DFT results

Formula	Functional	Remark	E<sub>ad</sub>, free-atom reference (negative for exothermic adsorption) [eV]
one Co atom coadsorbed with 0.25 monolayer of C on Cu(100)	RPBE	the same calculation in r2SCAN+rVV10 missed its lab check on metal adatoms; the added element's arrangement is assumed	-2.787
single Co adatom on Ru(0001) with Pd in a quarter of its top layer	RPBE	the same calculation in r2SCAN+rVV10 missed its lab check on metal adatoms; the added element's arrangement is assumed	-3.592